crystal, symmetry, case, method, remark, result
"In-Ga-Zn oxide (amorphous, 1:4:1 metal atomic ratio)", -, "Ga atom (bonded to 4 O and 1 H; to 4 O without the defect; 1.75 Å from the defect) at interstitial H (charge -1; as H on metal; nearest metals Ga at 1.7 Å, Ga at 1.8 Å, Ga at 2.7 Å, Ga at 2.9 Å and Zn at 3.2 Å)", r2SCAN, such values missed their lab check; a learned potential made the glass; usually not the lowest form at this charge, quadrupole interaction constant C_Q of the ⁷¹Ga nucleus 9.6 MHz; EFG asymmetry parameter η 0.73
NTi2, No. 136, "interstitial He atom, a further low-energy site, He surrounded by 4 Ti and 4 N, offset 1.93 Å from the closest undisplaced Ti position", r2SCAN, not checked against measurements, "energy above the r2SCAN ground-state configuration (He coordinated by 4 Ti and 1 N, ZPE not included) 0.02 eV"
inward diffusion of F at the Cu(100) surface, -, "the most weakly bound atom of an adsorbed layer of 5.1 F atoms/nm² (3 per cell), with the others left on the surface, from its most stable site on the surface to that 2.15 to 4.3 Å deep", RPBE + harmonic transition-state theory on rescaled rev-vdW-DF2 geometries and vibrations, not checked against measurements; a lower route may have been missed; the saddle leads to a state with another adatom moved, log₁₀[k(200 °C)/s⁻¹] -20.3; log₁₀[k(300 °C)/s⁻¹] -14.6; log₁₀[k(400 °C)/s⁻¹] -10.6
Al/Mo co-doped tetragonal HfO2 (P42/nmc) with 12.5% Al and 6.25% Mo on the cation sites, -, "fully relaxed Hf26Al4Mo2O64 supercell, one special quasi-random structure", r2SCAN, "the same calculation in r2SCAN+rVV10 missed its lab check; the tetragonal cell is distorted, and is tetragonal only on average", mean static dielectric constant at fixed strain 28.6; lowest eigenvalue of the clamped static dielectric tensor 18.0; intermediate principal value of the clamped static dielectric tensor 30.6; highest principal static k value at fixed strain 37.3
AlN, -, "Zn on the Al site neighboring a vacant Al site, lowest-energy structure taken separately for each charge", HSE06, the spin is unsure; the pair may not be bound; its two charges lie on unlike sites or axes; not checked against measurements, (2−/−) double acceptor level above the valence band 2.29 eV; pressure coefficient of the (-1/-2) transition level relative to the valence band maximum 5 meV/GPa; rate of change with pressure of E_C − E_T for the (-1/-2) level 39 meV/GPa
As_Ga substitutional defect near the HfO2/GaAs(110) interface, -, "interface 2 (lower GaAs (110) vs HfO2), 4.9 Å into GaAs, site with 4 As bonds", HSE06, one site in one model, "total spin magnetic moment (q = +2) 0.00 Bohr magnetons; d_min of the As atom (bond to As, q = +2) 2.470 angstrom; partial charge of the arsenic atom from intrinsic atomic orbitals, charge state +2 0.30 e"
polar orthorhombic Hf0.25Zr0.75O2 (space group 29) with cation-site Y at 6.25% and compensating O vacancies on 1.56% of the O sublattice, -, "no applied stress, random alloy modelled by one Zr23Hf7Y2O63 SQS, single-domain, axis convention: 1 the longest axis, 3 parallel to P on the fluorite-referenced branch", LDA, not checked against measurements, 33 component of the piezoelectric stress tensor e -1.58 C/m2; 31 component of the piezoelectric stress tensor e -0.82 C/m2; 32 component of the piezoelectric stress tensor e -1.55 C/m2; 15 component of the piezoelectric stress tensor e -0.09 C/m2; 24 component of the piezoelectric stress tensor e 0.73 C/m2
a-Ga-Zn-O (cation ratio Ga:Zn = 1:2), -, "O atom (neighbours Ga at 1.84 Å (which has 4 O), Zn at 1.92 Å (4 O), Zn at 1.92 Å (4 O)), no defects, quench #6, broadening = 1 eV, energy calibrated to expt. ZnO peak", r²SCAN with a full core hole, not checked against measurements; a learned potential made the glass, "O K-edge absorption intensity at the top of peak 1 of 2 (as a cross section) 0.88 Mb; O K-edge XANES peak height (absolute cross section, 2nd of 2 peaks) 0.90 Mb"
NiAl, Pm-3m, "in uniaxial strain normal to (110), lateral lattice held", r2SCAN, past the first instability in r2SCAN, shortest Al–Al bond length at peak stress among bonds present in the unstrained crystal 2.86 angstrom; largest separation of initially neighboring aluminum atoms at the highest stress reached 3.18 angstrom
C vacancy with added 3 H near the interface of nitrided SiO2 on the polar faces of 4H-SiC, -, "interface 1 of nitrided SiO2 on Si-face 4H-SiC (0001), 3.8 Å into the 4H-SiC", TASK, one site in one model; shallow levels aren't counted, favored charge state with the Fermi energy at the 4H-SiC VBM 1 e; stable charge state at the CBM of 4H-SiC -1 e
F-43m CdTe containing 9.0×10²⁰ cm⁻³ of Cu_Cd defects (6.25% of Cd sites), -, "neutral dopants in a periodic supercell, lattice constants fixed at the undoped r2SCAN+rVV10 values, without SOC", HSE06 on r²SCAN geometries, not checked against measurements, "change in VBM energy due to doping, with the host atom cores as reference 0.158 eV; spectral weight retained by the valence band edge 89 %; Cu character of the VBM 8.4 %; host-core-aligned shift of the conduction band minimum (CBM) with doping 0.041 eV; spectral weight P_Km(k) of the conduction band edge state 100 %; copper character of the conduction band edge 1.8 %"
HfO4Zr, No. 7, "Rh on the Hf site, overall spin moment 1 μB when the defect charge is -2, 0 μB when it is -3, metastable arrangement when it is -3", DD-r²SCAN, a lower electronic state was found; one vibration describes it poorly; such values missed their lab check, "electron–phonon coupling strength (Huang–Rhys factor) in charge state -2, from the geometry of charge state -3 47; effective phonon energy ħΩ in charge state -2, along the -2/-3 configuration coordinate 24 meV; electron–phonon coupling strength (Huang–Rhys factor) in charge state -3, from the geometry of charge state -2 37; effective phonon energy ħΩ in charge state -3, along the -2/-3 configuration coordinate 32 meV"
rock-salt BaO supercell with 2 of its 16 Ba atoms replaced by Mg, -, "monoclinic Cm, one special quasirandom structure, stress-free, pseudocubic axes a ≤ b ≤ c", PBEsol, "the same calculation in r2SCAN+rVV10 missed its lab check; the cell is polar, so this may be a frozen ferroelectric's response", ω_soft (E ∥ a) 114 cm^-1; soft-mode frequency along the b axis 114 cm^-1; polar soft-mode frequency ω_SM along c 106 cm^-1; fraction of the a-axis ionic permittivity due to the soft mode 0.11; relative weight of the soft mode in the phonon part of the permittivity (E ∥ b) 0.11; ratio of the soft-mode dielectric strength to the ionic permittivity along c 0.16
"H2O2/NH3 oxidation of the Si-Si bond in SiH(OSiH3)2-SiH3, a cluster model of the native oxide on silicon, in water", -, "3 additional explicit water molecules, 1 M preassociated etchant, stepwise oxidation", ωB97M-V/SMD//B3LYP-D4, "this method missed its lab check; no saddle was found, so a constrained structure stands in for it", electronic energy change from the separated reactants to the first transition state (forming the Si-O bond) -7.7 kJ mol⁻¹
surface reaction HCHO* → CH2* + O* over Ru(0001) at a Me-amd coverage of 3.1 per nm², -, "1.59 nm² cell, Me-amd: N,N'-dimethylacetamidinate", RPBE//rev-vdW-DF2, -, "E_TS − E_IS, with the adsorbed reactant as initial state 1.09 eV; activation energy of the reverse reaction from the separately adsorbed products 2.15 eV"
AsGa, -, "As-on-Ga antisite neighboring C on the As site, lowest-energy structure taken separately for each charge", HSE06, -, "defect relaxation volume for q = 0 -21.6 Å3; strain derivative of the formation energy in charge state 0 under tensile biaxial strain in the (001) plane 112 meV/%; strain derivative of the defect formation energy under uniaxial tension along [110], charge state 0 55 meV/%"
zinc blende AsB, -, "interstitial Au atom, in the most stable geometry along its diffusion pathway", HSE06, not checked against measurements, "lowest principal elastic dipole moment at charge +1 and E_F = E_v (positive sign: defect expands the lattice) 16.9 eV; intermediate principal value of the elastic dipole tensor (positive = expansive) for charge state +1, Fermi level at the VBM 20.8 eV; P_1 in the +1 charge state for E_F = E_v (elastic dipole principal values ordered P_1 ≥ P_2 ≥ P_3, positive for dilatation of the crystal) 34.9 eV"
baddeleyite-type HfO2, -, "Lu on the Hf site neighboring a vacant O site, O site surrounded by 3 Hf atoms averaging 2.08 Å away, m_tot(q = -1) = 0 μB, m_tot(q = -2) = 1 μB", HSE06, "the pair isn't bound at some charges; such barriers missed their lab check, and real ones can be far lower", "classical e⁻ capture barrier (CCD curve crossing, q_initial = -1) 0.14 eV"
Si substituting for Hf in a TiN(111)/monoclinic HfO2(001)/TiN(111) stack, -, "at interface 1, 2.4 Å from the electrode's outer plane, bonded to 6 O, 6.3×10¹³ per cm²", PBEsol, one site in one model; the defect moves or rebonds away from this site; not checked against measurements, E_form at the electrode E_F (vs. Si and hcp Hf) 2.95 eV
h-BN, -, "C on the B site neighboring a vacant N site, at the measured lattice, charge +1, spin 1/2, about C2v symmetry, nucleus: C with 2 N at 1.32 Å, part of the defect and with the most spin", r²SCAN on HSE06 geometries, in a test radical the isotropic part was over 25% off the all-electron value, "isotropic HFCC for ¹³C 633 MHz; dipolar part of the ¹³C hyperfine interaction, (A∥ − A_iso)/2 55.3 MHz"
CHCHCHC* + O* -> CCHCHC* + OH* on Rh (100), -, -, r²SCAN+rVV10//rev-vdW-DF2, not checked against measurements, ΔE of reaction with adsorbates at infinite separation -0.49 eV
gaseous PH2(SH), -, name: (sulfanyl)phosphine, binary-encounter-Bethe (BEB) theory on G0W0 levels//ωB97X-D3(BJ), not checked against measurements, total electron ionization cross section at 10 eV 0.000332 Å²; total electron ionization cross section at 12 eV 0.689 Å²; total electron ionization cross section at 15 eV 1.95 Å²; total electron ionization cross section at 20 eV 4.22 Å²; total electron ionization cross section at 30 eV 7.09 Å²; total electron ionization cross section at 50 eV 8.86 Å²
amorphous In-Zn oxide (In:Zn = 5:1), -, "O atom (bonded to 3 In and 1 Zn at 2.01 to 2.28 Å), defect-free, quenched sample 6", r²SCAN with semicore states, such values missed their lab check; a learned potential made the glass, C_Q (e²qQ/h) of ¹⁷O -1.76 MHz
amorphous In-Ga-Zn oxide (In:Ga:Zn = 1:2:1), -, "O atom (bonded to 3 In and 1 Zn; 3.93 Å from the defect) at an O vacancy with one H 2.3 Å away (charge -1; as H on metal; the missing O was bonded to 1 In, 2 Ga and 1 Zn; the metals nearest to the vacant site are Ga at 1.6 Å, In at 1.7 Å, Ga at 2.5 Å, Zn at 2.6 Å and In at 3.7 Å)", r2SCAN, "such values missed their lab check; a learned potential made the glass; metals trap two of the electrons, and in HSE06 such forms are almost never as stable as charge +1", C_Q (e²qQ/h) of ¹⁷O -2.22 MHz; EFG asymmetry parameter η 0.62
atomic Pt adsorbed on Si-terminated PtSi(011) (axes b < a < c) precovered with 5.1 Cl per nm², -, 1.58 nm² cell, rev-vdW-DF2, the surface itself rearranges, total net Bader charge summed over the adsorbate atoms -0.83 e; adsorption-induced work function change 0.03 eV; maximum harmonic vibrational wavenumber of the adsorbate 126 cm^-1
"bare Ge(111), with adatoms and rest atoms (2×2)", -, "etch step F2(g) → 2 F (each on 1 Ge) (F2 breaking its F-F bond), 1.66 nm² slab model", r²SCAN+rVV10, -, ZPE correction to ΔE_rxn (product relative to separated reactants) 0.06 eV
Co, No. 194, "free-standing 1.19 nm thick (0001) film, thickness: 6 atomic layers, top-side adsorbate: ordered H at 9.6 atoms/nm², temperature: 300 K, transport direction: [1-100]", PBEsol, not checked against measurements, "ballistic conductance per unit width 17.0 G₀/nm; ballistic electrical conductance divided by cross-section area 1.11 ×10¹⁵ S/m²; (G_bal/A)/(G_bal/A)_bulk 1.02; conductivity ratio σ/σ_bulk assuming equal, constant relaxation times 0.956; majority-spin fraction of the ballistic conductance 44 %"
amorphous In-Zn oxide (In:Zn = 2:1), -, "O atom (bonded to 4 In; 3.75 Å from the defect) at an O vacancy (charge +2; the missing O was bonded to 3 In; nearest metals In at 2.0 Å, In at 2.0 Å, In at 2.2 Å, In at 3.4 Å and In at 3.4 Å)", LAK on r²SCAN geometries, "such values missed their lab check; a learned potential made the glass; the sign means little, as η is near 1", C_Q (e²qQ/h) of ¹⁷O -2.19 MHz
"In-Ga-Zn oxide (amorphous, 3:2:1 metal atomic ratio)", -, "Ga atom (bonded to 4 O; 2.57 Å from the defect) at interstitial H (charge -1; as a hydroxyl; nearest metals In at 2.4 Å, Zn at 2.4 Å, In at 2.5 Å, Ga at 2.6 Å and In at 3.1 Å)", LAK on r²SCAN geometries, "such values missed their lab check; a learned potential made the glass; metals trap two of the electrons, and in HSE06 such forms are almost never as stable as charge +1", quadrupole interaction constant C_Q of the ⁷¹Ga nucleus 13.7 MHz
Si(001)–Al2O3 interface, -, Al atom (bonded to 4 O at 1.72 to 1.95 Å; 3.6 Å from the defect's centre; 3.0 Å into the amorphous Al2O3 from the interface) at a Si dangling bond (backed by two Si and one O) (charge +1; 0.1 Å into the Si from the interface) in a stack, r²SCAN ΔSCF on HSE06 geometries, atoms' shifts narrowly missed their lab check; one small model of the interface; the frozen core made Al's shifts 12% off in test molecules, "Al 2p BE shift (reference: mean peak position inside the amorphous Al2O3, defect absent) 0.77 eV"
polar orthorhombic Hf0.5Zr0.5O2 (space group 29) with cation-site Zn at 3.12% and compensating O vacancies on 1.56% of the O sublattice, -, "+2% biaxial strain relative to the polar phase's (001) plane, lowest-energy orientation for this phase, one Zr16Hf15ZnO63 SQS cell", LDA, not checked against measurements, "pseudocubic lattice parameter, shortest axis 4.932 angstrom; intermediate pseudocubic lattice constant 5.095 angstrom; longest pseudocubic axis 5.294 angstrom"
a-In-Ga-O (cation ratio In:Ga = 1:5), -, "O atom (bonded to 2 In and 1 Ga at 1.82 to 2.19 Å), defect-free, melt-quenched sample 5", r²SCAN with semicore states, such values missed their lab check; a learned potential made the glass, C_Q (e²qQ/h) of ¹⁷O 4.91 MHz